Calculated properties

ordered Mg₀.₇₅Zn₀.₂₅O (space group Pm-3m), substitutional Cu on the Zn site, substituted fraction x = 1/4 by GGA-PBEsol → lattice constant a 4.224 Å, mean distance from the doped site to its 6 nearest neighbours 2.122 Å, change in volume per atom -0.313 %
Mo₄FeCoB₄ (space group P4/m) by GGA-PBE → energy of formation -0.43 eV per atom
Mg₄H₇F (space group Amm2), substitutional Ag on the Mg site (site 1 of 3), substituted fraction x = 1/8 by r²SCAN → net spin moment of the cell 1 μB, largest spin moment on one atom 0.271 μB
ordered Hf₀.₅Ti₀.₅Si (010) surface (space group Pmc2₁), t_film = 10.3 Å by GGA-PBE → mean distance to the nearest neighbour 2.516 Å, distance between the film's outermost nuclei 9.333 Å, shortest distance between two atoms 2.388 Å